Formula; Symmetry; Method; Result; experiment
tetragonal InSiS3; I4/m, No. 87; r2SCAN+rVV10; "mass density 3.03 g/cm^3; E_compound − E_competing phases 86 meV atom⁻¹; cohesive energy (E_coh) 3.99 eV per atom"; -
tetragonal ZnBe3O4; I-42m, No. 121; DFT (r2SCAN); "mass density 4.10 g/cm^3; E_compound − E_competing phases 83 meV atom⁻¹; cohesive energy (E_coh) 5.59 eV per atom"; -
rhombohedral Sc2Mn2Fe15; R-3m, No. 166; DFT (r2SCAN); "mass density 6.74 g/cm^3; E_compound − E_competing phases 86 meV atom⁻¹; cohesive energy (E_coh) 4.41 eV per atom; DOS(E_F) 0.69 per eV per atom"; -
L10 FeNi; P4/mmm; DFT (r2SCAN); "mass density 8.55 g/cm^3; E_compound − E_competing phases -7 meV atom⁻¹; cohesive energy (E_coh) 4.75 eV per atom; DOS(E_F) 0.61 per eV per atom"; FeNi (tetrataenite, P4/mmm): density = 8.275 g/cm³ (calculated from cell)
monoclinic Y5S7; C2/m, No. 12; DFT (r2SCAN); "mass density 4.04 g/cm^3; cohesive energy (E_coh) 5.84 eV per atom; DOS(E_F) 0.118 per eV per atom"; density = 4.09 g/cm³ (x-ray)
orthorhombic Ba4P2O; Cmce, No. 64; DFT (r2SCAN); "mass density 4.66 g/cm^3; E_compound − E_competing phases -15 meV atom⁻¹; cohesive energy (E_coh) 4.23 eV per atom"; -
monoclinic calcium selenite; P21, No. 4; DFT (r2SCAN); "mass density 3.31 g/cm^3; E_compound − E_competing phases 14 meV atom⁻¹; cohesive energy (E_coh) 4.65 eV per atom"; -
Sr4Zn3Ga; Pm; DFT (r2SCAN); "mass density 4.09 g/cm^3; E_compound − E_competing phases 7 meV atom⁻¹; cohesive energy (E_coh) 2.08 eV per atom; DOS(E_F) 0.70 per eV per atom"; -
orthorhombic ScCoSn; Pnma, No. 62; DFT (r2SCAN); "mass density 6.65 g/cm^3; E_compound − E_competing phases 22 meV atom⁻¹; cohesive energy (E_coh) 4.46 eV per atom; DOS(E_F) 0.32 per eV per atom"; -
orthorhombic MgTiVO4; Imma, No. 74; r2SCAN+U; "mass density 4.07 g/cm^3; E_compound − E_competing phases 90 meV atom⁻¹"; -
orthorhombic Pr3CoO6; Cmc21, No. 36; r2SCAN+U; "mass density 6.24 g/cm^3; E_compound − E_competing phases 13 meV atom⁻¹"; -
triclinic RbHTeO3; P-1, No. 2; DFT (r2SCAN); "mass density 4.23 g/cm^3; E_compound − E_competing phases 4 meV atom⁻¹; cohesive energy (E_coh) 3.67 eV per atom"; -
hexagonal YCuPb; P63mc, No. 186; DFT (r2SCAN); "mass density 8.89 g/cm^3; E_compound − E_competing phases 21 meV atom⁻¹; cohesive energy (E_coh) 4.12 eV per atom; DOS(E_F) 0.12 per eV per atom"; -
cubic K2SnCl6; Fm-3m; r2SCAN+rVV10; "mass density 2.82 g/cm^3; E_compound − E_competing phases 6 meV atom⁻¹; cohesive energy (E_coh) 3.25 eV per atom"; density = 2.71 g/cm³ (cubic)
rhombohedral Cs2Ba2O3; R-3m, No. 166; r2SCAN+rVV10; "mass density 5.53 g/cm^3; E_compound − E_competing phases 6 meV atom⁻¹; cohesive energy (E_coh) 4.20 eV per atom"; -
half-Heusler MgNiSb; F-43m, No. 216; DFT (r2SCAN); "mass density 6.19 g/cm^3; E_compound − E_competing phases -50 meV atom⁻¹; cohesive energy (E_coh) 3.41 eV per atom; DOS(E_F) 0.48 per eV per atom"; -